ωB97M-V//ωB97X-D3(BJ) run on electron ionization of gaseous BF(NH2) with neutral loss of BF to leave NH2⁺ and 2 free electrons (remark: not checked against measurements) finished: thermodynamic threshold energy at 0 K = 14.37 eV
CCSD(T)//ωB97X-D3(BJ) run on dissociative ionization of gaseous MoH(CO)4 into Mo(CO)4 + H⁺ + 2 e⁻ by electron impact (remark: not checked against measurements) finished: thermodynamic threshold energy at 0 K = 15.28 eV
r2SCAN + T-matrix and Boltzmann transport run on ZnInGaO4 (space group R3m), B on In's site, ordered model, neutral, B relaxed off the site, like an interstitial beside a vacancy, 1e20 defects/cm³ (remark: this method missed its lab check; the real, disordered material conducts heat much less well) finished: avg. phonon-defect scattering rate (ΔM only, f = 0.5 THz) = 0.012 ns⁻¹, avg. phonon-defect scattering rate (ΔM only, f = 1 THz) = 0.17 ns⁻¹, avg. phonon-defect scattering rate (ΔM only, f = 1.5 THz) = 0.85 ns⁻¹, avg. phonon-defect scattering rate (ΔM only, f = 2 THz) = 1.8 ns⁻¹, avg. phonon-defect scattering rate (ΔM only, f = 3 THz) = 13 ns⁻¹, avg. phonon-defect scattering rate (ΔM only, f = 4 THz) = 31 ns⁻¹
HSE06 on r2SCAN geometries run on a-InGaZnO (In:Ga:Zn = 1:3:6), O atom (bonded to 1 In, 1 Ga and 1 Zn; 3.11 Å from the defect) at an O vacancy holding one H (charge +1; as H on metal; the missing O was bonded to 2 In, 1 Ga and 1 Zn; nearest metals In at 1.8 Å, Zn at 2.2 Å, Ga at 2.2 Å, In at 2.5 Å and Zn at 3.4 Å) (remark: such values missed their lab check; a learned potential made the glass; includes a lasting rearrangement of the glass) finished: oxygen-17 quadrupolar coupling C_Q = 4.74 MHz